First-principles data

Within PET-OMat-S (machine-learned potential), tetragonal Ag1 Ba1 Cu1 Sb2 in No. 129 (remark: without LO-TO splitting) is found to have a highest phonon wavenumber at q = 0 (without LO–TO splitting) of 163 cm-1. Within vdW-DF2, rhombohedral La2 Y3 in No. 166 (remark: without LO-TO splitting) is found to have a highest phonon wavenumber at q = 0 (without LO–TO splitting) of 126 cm-1. Within PET-MAD-S 1.6 (machine-learned potential), orthorhombic N1 Zn1 Zr2 in No. 63 (remark: without LO-TO splitting) is found to have a highest phonon wavenumber at q = 0 (without LO–TO splitting) of 535 cm-1. GdNi4As2 in P42/mnm was studied in SevenNet-l3i5 (machine-learned potential) (remark: without LO-TO splitting), where its highest phonon wavenumber at q = 0 (without LO–TO splitting) equals 247 cm-1. Within PBEsol, Sc4Au3Ge in R-3m (remark: without LO-TO splitting) is found to have a highest phonon wavenumber at q = 0 (without LO–TO splitting) of 220 cm-1. Within PET-OMat-S (machine-learned potential), tetragonal Al5 Co4 Ta1 in No. 123 (remark: without LO-TO splitting) is found to have a highest phonon wavenumber at q = 0 (without LO–TO splitting) of 391 cm-1. AgInSn2 in P4/mmm was studied in MACE-MPA-0 (machine-learned potential) (remark: without LO-TO splitting), where its highest phonon wavenumber at q = 0 (without LO–TO splitting) equals 104 cm-1. tetragonal Bi1 Mg4 Pd5 in No. 123 was studied in MACE-MPA-0 (machine-learned potential) (remark: without LO-TO splitting), where its highest phonon wavenumber at q = 0 (without LO–TO splitting) equals 283 cm-1.